Calculated properties

Formula	Symmetry	Case	Method	Result
Al1 As1 Ga2 Sb2	C222₁, no. 20	-	SCAN	calculated Eg^dir 0.504 eV
C₁₄H₈S₂	P2₁/c, no. 14	pressure: 4 GPa	DD-RSH-CAM	calculated Eg^dir 3.637 eV
Al2 Ga2 N1 P3	Cm, no. 8	-1% equibiaxial strain in (100)	HSE06 hybrid DFT	calculated Eg^dir 1.136 eV; hole eff. mass (directional harmonic avg.) 0.287 m₀; energy relative to the unstrained structure 2.700 meV atom⁻¹; average of the two in-plane principal stresses (tension taken as positive) -2.509 GPa
Ca2 O3 Zn1	P3̄m1, no. 164	-	HSE06 hybrid DFT	calculated Eg^dir 4.836 eV